{"formula": "CH2 adsorbed on Si-terminated PtSi(011) (axes b < a < c) precovered with 3.8 CH3 per nm²", "case": "surface cell area 1.58 nm²", "xc": "rev-vdW-DF2", "shortest C-Si distance (adsorbate C, surface Si) [Å]": 1.83, "shortest C-Pt distance (adsorbate C, surface Pt) [Å]": 2.29, "intramolecular C–H bond length of the adsorbed species [Å]": 1.09}
{"formula": "CH2C(CH2)NH2 adsorbed on Si-terminated NiSi2(111) precovered with 15.6 Si per nm²", "case": "1.15 nm² cell", "xc": "rev-vdW-DF2", "remark": "the surface itself rearranges; the layer rearranges into a lower form than its reference", "shortest C-Si distance (adsorbate C, surface Si) [Å]": 2.01, "d_C–C of the adsorbed species [Å]": 1.47, "intramolecular C–N bond length of the adsorbed species [Å]": 1.33}
{"formula": "CH₃NCH₂ adsorbed on Si-terminated Mo₃Si(110) precovered with 11.8 O per nm²", "case": "surface cell area 1.35 nm²", "xc": "rev-vdW-DF2", "remark": "the surface itself rearranges; the layer rearranges into a higher form than its reference, and a lower one may exist; the layer has a lower arrangement that the search missed", "shortest C-Si distance (adsorbate C, surface Si) [Å]": 1.90, "shortest N-Si distance (adsorbate N, surface Si) [Å]": 1.78, "shortest N-Mo distance (adsorbate N, surface Mo) [Å]": 2.53, "maximum C-H bond length within the adsorbate [Å]": 1.10, "maximum C-N bond length within the adsorbate [Å]": 1.49}